* Mg2AsBr (R-3m): MACE-MPA-0 (machine-learned potential) elastic stiffness constant C$_{44}$ 9.14 GPa
* Pb4SSeTe2 (C2/m): PBE (remark: doubtful) hole effective mass m$_{h}$* harmonically averaged over directions 0.136 m_0
* Mo-Ag compound MoAg (Pmma, orthorhombic): PBE electronic density of states near the Fermi level (within about 0.2 eV) 0.845 states/eV per atom, average electron speed at the Fermi level 3.731 10⁵ m/s
* GaAl$_{2}$PAs$_{2}$ (P3m1, trigonal), at 1 GPa: GFN1-xTB (tight binding) cell volume per atom 22 Å³ per atom
* LuSc3O6 (R3): MACE-MPA-0 (machine-learned potential) cell volume per atom 12 Å³ per atom
* CuTe (copper telluride) (F-43m, cubic): r²SCAN elastic stiffness constant C$_{44}$ 13.67 GPa, polycrystalline Poisson's ratio ν (Hill average) 0.437, speed of sound (longitudinal, polycrystalline) 3.390 km/s, transverse sound velocity v$_{t}$ of the polycrystalline aggregate 1.135 km/s, θ$_{D}$ from the mean sound velocity 131.6 K
* ordered W$_{0.5}$Mo$_{0.5}$Se$_{3}$ (P4mm, tetragonal): WC (remark: doubtful) electronic density of states near the Fermi level (within about 0.2 eV) 0.365 states/eV per atom
* Be (P6$_{3}$/mmc, hexagonal): PET-OMAD-S (machine-learned potential) Hill shear modulus 133.7 GPa, Young's modulus E in the Hill approximation 292.1 GPa, elastic stiffness constant C$_{11}$ 280.2 GPa, elastic stiffness constant C$_{12}$ 39.35 GPa, elastic stiffness constant C$_{13}$ 32.04 GPa, elastic stiffness constant C$_{33}$ 308.3 GPa [expt.: shear modulus = 150 GPa (polycrystal), Young's modulus = 303 GPa (298 K), C11 = 292.3 GPa (single crystal, 298 K, adiabatic), C12 = 26.7 GPa (hcp, single crystal), C13 = 14 GPa (single crystal, 298 K, adiabatic), C33 = 336.4 GPa (single crystal, 298 K, adiabatic)]
* ordered Ta$_{0.5}$Nb$_{0.5}$Mo$_{3}$ (P4/mmm, tetragonal), on the lattice of TaNbCo6: PW91 electronic density of states near the Fermi level (within about 0.2 eV) 0.817 states/eV per atom
* Pt-Co-Cu compound Pt$_{2}$CoCu$_{9}$ (P4/mmm, tetragonal): PW91 total magnetic moment per atom 0.1 μ_B/atom
* O3-NaCrO$_{2}$, -2% uniaxial strain along [1-100]: MACE-MPA-0+D3(BJ) (machine-learned potential) (remark: not the ground state) lowest zone-centre optic mode frequency (negative when imaginary) 183.3 cm⁻¹
* Cs2RbInF6 (Fm-3m, #225), uniaxial strain ε = -1.5% along [111]: PBE+D3(BJ) (remark: doubtful) hole effective mass m$_{h}$* harmonically averaged over directions 1.892 m_0